## zinc-blende GaAs (F-43m), O on As's site next to O on As's site, charge +2, C2v symmetry, local vibrational mode: the 6th highest of 6
r²SCAN results
remark: may lie within the host's longitudinal optical band
squared amplitude of the normalised mass-weighted eigenvector on a Ga atom 2.03 Å from the defect O, smaller of 2 such values: 0.06
angle of the mode eigenvector to a ⟨111⟩ axis at one of the defect's two oxygen atoms: 11 °

## free-standing (011) slab of polar orthorhombic (Pca21) HfO2 with 8 cation layers, polar axis ∥ c, 1×2 cell (74 Å²), OH⁻ adsorption on the (+) face and H⁺ adsorption on the (−) face, 1 each per cell
r2SCAN+rVV10 results
remark: not checked against measurements
interlayer relaxation between cation layers 1 and 2 relative to the bulk (numbered from the positive polar surface): -27.1 %
interlayer relaxation between cation layers 2 and 3 relative to the bulk (numbered from the positive polar surface): 19.1 %
interlayer relaxation between cation layers 3 and 4 relative to the bulk (numbered from the positive polar surface): -7.7 %
interlayer relaxation between cation layers 4 and 5 relative to the bulk (numbered from the positive polar surface): 5.2 %
interlayer relaxation between cation layers 5 and 6 relative to the bulk (numbered from the positive polar surface): -1.3 %
interlayer relaxation between cation layers 6 and 7 relative to the bulk (numbered from the positive polar surface): 8.9 %

## charge-compensated Eu-doped tetragonal ZrO2 (P42/nmc) with Eu on 6.25% of cation sites and vacancies on 1.56% of O sites, zero stress, one Zr30Eu2O63 special quasirandom structure (SQS)
HSE06 on r2SCAN+rVV10 geometries results
remark: not checked against measurements; 4f levels left out
offset of the highest occupied level from that of the polar Pca2_1 phase, aligned at the anions: -0.14 eV
anion-aligned conduction band edge, with the polar Pca21 phase's conduction band edge as zero: 0.43 eV

## clean Ir(111) surface after uptake of 7.9 O atoms/nm², reaction 1/2 O2(g) → O(surface), 0.76 nm^2 surface supercell
r2SCAN+rVV10 results
remark: this method missed its lab check
mean ΔE_rxn from zero up to this coverage: -1.80 eV
ΔEr averaged over the coverage interval starting at 5.2 nm⁻² and ending at this coverage: -1.60 eV

## interstitial B at the metastable form of the coincidence interface of C54 TiSi2(001) with N-terminated TiN(111), 1 solute per 1.38 nm², 7:19 surface-cell coincidence, twist 4.2°, TiN strain -3.1% and -3.6%, axes set so that a < b < c
r²SCAN results
remark: not checked against measurements; an idealized interface, with no sites tried inside the TiN; the clean interface may be only metastable
energy of the solute at its most stable segregation site minus that at an interstitial site in bulk TiSi2: -1.12 eV

## α-cristobalite SiO2(101) with 4.9 single silanols per nm², band of the O-H stretch of weakly hydrogen-bonded OH bonded to Si (the lower in wavenumber of 2 such; 2 modes per cell) at the reacting site before the step O-H* + SiMe3(NMe2) → O-SiMe3* + HNMe2, 1.6 nm² cell
HSE06-D3(BJ) results
remark: such values missed their lab check in r2SCAN+rVV10
intensity-weighted average harmonic wavenumber: 3777 cm⁻¹

## amorphous gallium-zinc oxide (1:1 Ga:Zn), Ga atom (neighbours O at 1.81, 1.82 and 1.93 Å; H at 1.65 Å; nearest metal Zn at 3.00 Å; 1.65 Å from the defect) at an O vacancy holding two H (charge +2; as one H on metal and a hydroxyl; the missing O was bonded to 1 Ga and 2 Zn; nearest metals Ga at 1.7 Å, Zn at 2.1 Å, Zn at 2.1 Å, Zn at 2.9 Å and Zn at 3.8 Å)
r²SCAN results
remark: such values missed their lab check; a learned potential made the glass
⁷¹Ga quadrupole coupling C_Q (eQV_zz/h): 14.6 MHz
ηQ: 0.76

## gas-phase insertion reaction of SiF2 with RuCl2(CO)3 giving Ru(SiClF2)Cl(CO)3
transition-state theory with Eckart tunneling on PW6B95-D3(BJ)//ωB97X-D3(BJ) (ωB97X-V for some structures) results
remark: the same calculation in ωB97M-V missed its lab check on rates; in ωB97M-V at 300 °C it's limited by collisions, so only an upper bound; part of the path wasn't followed, so the barrier may be higher; overstated, as the saddle lies below the reactants; may be far slower at low pressure
log10 of the high-pressure-limit rate constant (cm³ molecule⁻¹ s⁻¹) at 100 °C: -9.5
log10 of the high-pressure-limit rate constant (cm³ molecule⁻¹ s⁻¹) at 200 °C: -9.5
log10 of the high-pressure-limit rate constant (cm³ molecule⁻¹ s⁻¹) at 300 °C: -9.4
log10 of the high-pressure-limit rate constant (cm³ molecule⁻¹ s⁻¹) at 400 °C: -9.4